| Formula | Case | Method | Remark | Electron work function (EWF) with adsorbate [eV] |
|---|---|---|---|---|
| 0.25 ML O(hcp)/Ru(0001)-(2×2) | intact adsorbed MoO2Cl2, adsorbed at a surface density of 0.99 × 10¹⁴ per cm² | r²SCAN on r²SCAN+rVV10 geometries | at best metastable, as a reacted form is lower | 5.69 |